Computed values

- PtSeTe [P3m1], two-dimensional crystal, 2 layers: LDA (remark: doubtful) work function 4.2 eV